Task: estimate the r²SCAN+rVV10 result for the reaction Ti(NMe2)4 → Ti(NMe2)3* + NMe2* (dissociative adsorption) on pristine Ti(0001) surface (1.19 nm² cell) (remark: this method missed its lab check on barriers; a higher saddle may lie on the way; its electronic state is in doubt; r2SCAN+rVV10's magnetism here may be an artefact; the saddle covers only a later part of the step).
Answer: activation energy relative to the initial point of the path 0.05 eV and overall barrier height, largest energy difference between any state and a later, higher one 0.05 eV

Q: What does RPBE give for diffusion of the pair of substitutional Si and a vacancy on Ru sites along the Σ5 (210)[001] symmetric tilt grain boundary in CsCl-type RuAl (remark: not checked against measurements)?
A: The segregation energy of the defect from the RuAl lattice interior (negative = trapped at the boundary) is -2.74 eV.

Task: estimate the LAK on r²SCAN geometries result for an O atom (neighbours Ga at 1.87 Å (which has 4 O), Ga at 1.97 Å (4 O), In at 2.29 Å (5 O), In at 2.54 Å (6 O); 3.96 Å from the defect) at an O vacancy holding one H (charge 0; as H on metal; the missing O was bonded to 3 In and 1 Ga; nearest metals Ga at 1.7 Å, In at 2.2 Å, In at 2.7 Å, In at 2.8 Å and Ga at 3.5 Å) in amorphous indium-gallium oxide (1:1 In:Ga) (remark: a learned potential made the glass; this form is never the stable one in HSE06).
Answer: s-orbital spin population in the atom's PAW sphere 0.008 electrons and p-orbital spin population in the atom's PAW sphere 0.067 electrons

Q: What does PBEsol + Kubo-Greenwood give for randomly placed I atoms on Ta sites in cubic Ta in Im-3m, No. 229 (3.0 per 100 lattice sites, atoms at rest, averaged over directions)?
A: The residual resistivity ρ0 is 21.0 uOhm cm and the specific residual resistivity of the defects ρ0/c is 7.0 μΩ cm per % of sites.

Task: estimate the r²SCAN+rVV10 result for the band of the symmetric N-H stretch of weakly hydrogen-bonded NH2 bonded to Si (one mode per cell) at the reacting site before the step N-H* + SiMe3(NMe2) → N-SiMe3* + HNMe2 on amorphous Si₃N₄ with 4.3 NH₂/nm² and 4.3 NH/nm² (1.2 nm² cell) (remark: not checked against measurements; one small patch, and a learned potential made the glass).
Answer: integrated IR absorption intensity per cell, polarised along the surface normal 3.2 km/mol

Q: What does ωB97M-V/C-PCM//B3LYP-D4 give for the Si–H bond-breaking reaction of Si(GeH₃)₃–H, a cluster model for SiGe, with NH₂O⁻(aq) (3 further explicit waters, etchant at 1 mol/L, associative path) (remark: this method missed its lab check; the change with temperature is unreliable)?
A: The decadic logarithm of the Eyring–Polanyi rate per bond in s⁻¹ at 80 °C with etchant at 1 mol dm⁻³ is 0.1.

Task: estimate the HSE06 result for an As dangling bond (backed by two Ga and one As) with S in place of the As near the interface of Al2O3 on As-terminated GaAs(001) (1.2 Å into the GaAs from interface 2, the lower As-terminated (001) face of GaAs against Al2O3) (remark: one site in one model).
Answer: net magnetic moment (spin only) in charge state -2 0.00 μ_B, nearest-neighbour distance of the S atom (S–Ga), q = -2 2.298 Å and intrinsic atomic orbital (IAO) partial charge of S in charge state -2 -0.34 e

Task: estimate the harmonic transition-state theory on RPBE//rev-vdW-DF2 result for the surface step TaBr_ads → Ta_ads + Br_ads on TaSi₂(10-12) (Si-terminated) with 3.9 Cl per nm² preadsorbed (1.53 nm² cell) (remark: the layer rearranges into a higher form than its reference, and a lower one may exist; only an estimate, as no saddle converged).
Answer: log10 kf(200 °C) in s⁻¹ -12.1, log10 kf(300 °C) in s⁻¹ -7.9 and log10 kf(400 °C) in s⁻¹ -4.9

Task: estimate the r²SCAN+rVV10 result for Sc/W co-substituted Pca2₁ ZrO₂ (Sc on 12.5% of cation sites, W on 6.25% of cation sites) (stress-free, one quasi-random Zr26Sc4W2O64 cell, uniform polarization reversal through the tetragonal structure).
Answer: volume per cation at the transition state 34.00 Å3 and calculated band gap Eg (at the transition state) 2.95 eV

Task: estimate the LAK on r²SCAN geometries result for an O atom (bonded to 2 In and 1 Ga; 2.77 Å from the defect) at interstitial H (charge -1; as H on metal; nearest metals Ga at 1.6 Å, Ga at 1.9 Å, Zn at 3.1 Å, In at 3.1 Å and Ga at 3.4 Å) in amorphous In-Ga-Zn-O (In:Ga:Zn = 2:1:2) (remark: such values missed their lab check; a learned potential made the glass; usually not the lowest form at this charge; includes a lasting rearrangement of the glass).
Answer: ¹⁷O NMR quadrupolar coupling parameter C_Q 5.92 MHz

Q: What does RPBE//rev-vdW-DF2 give for NiCl* + H* → Ni* + HCl* on Ni₂Al₃ (10-11), Al-terminated surface (remark: this method puts whole depositions too far uphill)?
A: The reaction energy with each species adsorbed separately is 2.26 eV.

Q: What does r²SCAN give for Rh migration by the vacancy mechanism in NbB2 in P6/mmm (on Nb's site, paired with a vacancy of Nb) (remark: this method missed its lab check; the ideal crystal is unstable in this method)?
A: The activation energy for diffusion with a frozen-in vacancy concentration is 4.61 eV.

Q: What does HSE06 give for interstitial Ru in Ge4Se3S in P-1 (an ordered alloy) (remark: a lower state may be missing; less sure for a partly filled d or f shell; a charge may not be stable; this method missed its lab check)?
A: The (2+/+) defect level above the top of the valence band is 0.60 eV, the (2+/+) defect level below the bottom of the conduction band is 0.86 eV, the (+/0) defect level above the top of the valence band is 0.65 eV, the (+/0) defect level below the bottom of the conduction band is 0.81 eV, the (0/-) defect level above the top of the valence band is 0.83 eV and the (0/-) defect level below the bottom of the conduction band is 0.63 eV.

Q: What does rev-vdW-DF2 + harmonic transition-state theory give for B in-diffusion at Si-terminated NiSi₂(111) (2.0 B atoms/nm², from its most stable site up to 2.58 Å deep to that 2.58 to 5.16 Å deep) (remark: not checked against measurements; a host atom moved far off its site; metastable, as a structure with a displaced host atom lies lower; a lower minimum on the outer side makes the barrier from there higher; the saddle leads to a state with a displaced host atom)?
A: The log10 k (k in s⁻¹) at 200 °C is 3.6, the log10 k (k in s⁻¹) at 300 °C is 5.3 and the log10 k (k in s⁻¹) at 400 °C is 6.4.

Task: estimate the ωB97M-V//r²SCAN+rVV10 with a CCSD(T) cluster correction result for the etch step (*CH2)(*O)2SiF + HF(g) + NH3(g) → (*O)2SiF2 + *CH3 + NH3(g) (HF breaking the Si-C back bond, with NH3 as the proton's relay; CH2 in place of one of the site's O neighbours) on hydroxylated α-cristobalite SiO₂(101) with 4.9 single silanols per nm² (1.63 nm² cell) (remark: r2SCAN+rVV10 missed its lab check on barriers).
Answer: activation energy from the adsorbed state 2.33 eV, energy of the transition state relative to the isolated reactants 1.00 eV and barrier for the reverse step, starting from the adsorbed products 2.09 eV

Q: What does r²SCAN molecular dynamics give for one impact of a neutral 25 eV Kr atom on fluorinated (-111)-oriented surface of monoclinic-phase HfO₂ with fluorine at 18.3 atoms per square nanometre (incident along the normal, aimed at a point 0.1 Å from the highest Hf atom, on a line that passes 0.54 Å from F 1.8 Å above the top and 0.10 Å from Hf at the top, slab at 0 K, depths below the host's highest atom, negative above it) (remark: one trajectory, not a mean)?
A: The projectile kinetic energy at 91.4 fs is 1.33 eV, the projectile kinetic energy at 125.5 fs is 1.58 eV, the projectile kinetic energy at 156.8 fs is 2.16 eV, the projectile kinetic energy at 210.2 fs is 2.25 eV and the projectile kinetic energy at 237.2 fs is 2.24 eV.

Task: estimate the r²SCAN+rVV10 result for the etch step (*C)2(*CF)CF + F(g) → (*C)2CF2 + *CF• (F• breaking the C-C dimer bond) on dimerized diamond(100)-(2×1) surface with a full monolayer of F, one per dimer atom (1.01 nm² cell) (remark: this method missed its lab check on barriers; semilocal DFT tends to lower or remove radicals' barriers).
Answer: activation energy from the adsorbed state 2.26 eV, energy of the transition state relative to the isolated reactants 2.15 eV and barrier height for the reverse reaction 1.10 eV

Q: What does rev-vdW-DF2 give for an ordered monolayer of the thiol C6H6S (R-SH → RS* + H*, R = phenyl, H* on a surface anion) on clean GaN(10-10) surface (4.06 molecules per nm², 2 per cell) (remark: this kind of calculation missed its lab check; such changes were mostly too negative)?
A: The ΔΦ (vacuum level shift, no band bending) is -0.71 eV.

Q: What does RPBE on r²SCAN+rVV10 geometries give for a w-Al₀.₆₇Sc₀.₃₃N(0001) capacitor (Pt(111) electrodes, shorted, V = 0) (8 cation planes thick, ordered alloy with zigzag chains of the rarer cation, fcc Pt strained to fit the film, abrupt single-domain model, with W in place of the metal of the electrode's first plane at its top interface, at the bottom electrode) (remark: the same calculation in r2SCAN+rVV10 missed its lab check; an electrode reconstructed; includes any change in the interface's bonding)?
A: The electron barrier change ΔΦn upon polarization switching (away from the electrode minus toward it) is -0.45 eV.

Task: estimate the r²SCAN+rVV10 result for a bilayer of GaSe-type GaInS2 (S-Ga-In-S from the bottom) on PtSe2 in AbC BccB stacking (sites lettered from the bottom, anions in capitals, strained to a common lattice) (remark: not checked against measurements).
Answer: highest valence-band energy minus the top-side vacuum energy, at 0.21 of the way from the Γ point to the K point -6.263 eV, share of the VBM partial charge density in layer 1 from the bottom 73 %, share of the VBM partial charge density in layer 2 from the bottom 27 %, conduction band edge position Ec relative to the upper vacuum level, at 0.48 of the way from the zone center to M -4.742 eV, proportion of the conduction-band-edge state localised in layer 1 from the bottom 96 % and proportion of the conduction-band-edge state localised in layer 2 from the bottom 4 %

Q: What does DD-PBE0 on HSE06 geometries give for the Sc_Mg-V_Mg complex in B1 MgO (charge +1, spin 1, about C2v symmetry, nucleus: Mg with 6 O at 2.00 to 2.23 Å, 2.23 Å from the atom with the most spin, mean of 2 alike) (remark: HSE06, which gave the structure, may spread the hole too far; the isotropic part lacks core polarization)?
A: The ²⁵Mg isotropic hyperfine coupling constant is 2.66 MHz and the axial component b of the ²⁵Mg hyperfine tensor (A∥ = A_iso + 2b) is -0.46 MHz.

Task: estimate the ωB97M-V//ωB97X-D3(BJ) result for gaseous SiMe2(hfac) (name: (hexafluoroacetylacetonato)dimethylsilicon) (remark: not checked against measurements).
Answer: adiabatic ionization energy (AIE) 7.06 eV

Q: What does ωB97M-V/SMD//B3LYP-D4 give for aqueous SiF3-OTi(OH)3 (before any attack on the bond shown by the dash)?
A: The Wiberg bond index (WBI) for the Si-O bond to the departing group is 0.87, the net atomic charge of the silicon centre from intrinsic atomic orbitals is 2.13 e, the leaving-oxygen IAO charge is -0.95 e, the highest occupied orbital eigenvalue εH is -11.841 eV and the E(LUMO) (may correspond to a diffuse state) is 0.513 eV.

Q: What does ωB97M-V//ωB97X-D3(BJ) give for the gas-phase reaction Ru(NH₂)Cl₃ + NH₃ → Ru(NH₂)₂Cl₂ + HCl (remark: this method missed its lab check on transition metals' reaction enthalpies)?
A: The H(products) − H(reactants) at 298 K is 6.5 kJ/mol, the free enthalpy of reaction ΔrG at 100 °C and 1 bar is 11.5 kJ/mol, the free enthalpy of reaction ΔrG at 200 °C and 1 bar is 12.5 kJ/mol, the free enthalpy of reaction ΔrG at 300 °C and 1 bar is 13.4 kJ/mol and the free enthalpy of reaction ΔrG at 400 °C and 1 bar is 14.0 kJ/mol.

Q: What does rev-vdW-DF2 give for the reaction CH3C* → CH3* + C* on Al/Cu-terminated θ-CuAl2(101)?
A: The breaking C–C bond length in the transition state is 2.23 Å, the TS imaginary mode frequency with a frozen slab (absolute value) is 506 cm-1, the q_Bader(ads) at the TS is -2.56 e and the ΔZPE‡ (forward) is -0.10 eV.

Task: estimate the BEEF-vdW on rev-vdW-DF2 geometries result for an ordered monolayer of the carboxylic acid C7H6O2 (R-COOH → RCOO* + ½ H2, R = phenyl) on clean tungsten (110) surface (remark: this kind of calculation missed its lab check; at one density or more, a carboxylate has bent over, and binds through its carbon too; at one density or more, a ring has leant over, and binds through its carbons).
Answer: optimal packing density among 3.54, 4.04 and 4.72 (lowest energy per molecule) 4.72 molecules/nm²

Q: What does rev-vdW-DF2 give for the band of the Zr-O stretch of O bonded to Mo and Zr (mixed with the Mo-O stretch of O bonded to Mo and three Zr; Mo-Cl stretch of Cl bonded to Mo; one mode per cell) at the reacting site after the step MoO2Cl2 → MoO2Cl* + Cl* on clean (-111) facet of m-ZrO₂ (1.3 nm² cell) (remark: not checked against measurements; the product may have lower forms)?
A: The integrated IR absorption intensity per cell, polarised along the surface normal is 29 km/mol.

Task: estimate the r²SCAN+rVV10 result for the etch step (*C)3Si• + CHF3(g) → (*C)3SiF + CHF2(g) (the dangling bond taking F from CHF3) on 4H-SiC(0001) slab whose top-layer Si atoms are each capped with a single H (0.98 nm² cell) (remark: this method missed its lab check on barriers; on the hexagonally stacked one of this polytype's two terraces; semilocal DFT tends to lower or remove radicals' barriers).
Answer: activation energy from the adsorbed state 0.97 eV, E(TS) − E(separated reactants) 0.83 eV, ΔE‡_rev (adsorbed products → TS) 2.18 eV and overall energy barrier (largest increase from any state to a subsequent one, including desorption) 0.97 eV

Task: estimate the DD-r²SCAN result for interstitial vanadium in c-In₂O₃ (in the lowest form on its migration path) (remark: not checked against measurements).
Answer: relaxation volume (charge state +3, electron reservoir at the VBM) 10.7 Å3 and ΔV_rel (q = +3, EF = EC) 27.8 Å3

Task: estimate the ωB97M-V/SMD//B3LYP-D4 result for the second transition state in the aqueous cleavage of the Si-N bond of Si(OH)3-N(SiH3)2 (a cluster model of silicon nitride) by water (helped by acetic acid) (3 further explicit waters, etchant at 1 mol/L, associative path; at this point: Si-N breaks and H transfer).
Answer: Wiberg bond index (WBI) for the Si-N bond to the departing group 0.36, net atomic charge of the silicon centre from intrinsic atomic orbitals 1.85 e and leaving-nitrogen IAO charge -1.10 e

Q: What does rev-vdW-DF2 give for the reaction Ru(hfac)2(CO)2(g) + 6 (CH3)2NNH2(g) → Ru(s) + 6 CH3NCH2(g) + 6 HCN(g) + 6 CO(g) + H2(g) + 12 HF(g) (hfac: hexafluoroacetylacetonate) (remark: this method missed its lab check, putting depositions too far uphill)?
A: The ΔE_elec of reaction is 10.98 eV, the Gibbs reaction energy at 200 °C, all gases at 1 bar each is -9.42 eV, the Gibbs reaction energy at 300 °C, all gases at 1 bar each is -13.19 eV and the Gibbs reaction energy at 400 °C, all gases at 1 bar each is -16.97 eV.

Task: estimate the CCSD(T)//ωB97X-D3(BJ) result for the gas-phase reaction SiH₂I₂ + CH₃SH → SiH₂ISCH₃ + HI.
Answer: H(products) − H(reactants) at 298 K 14.0 kJ/mol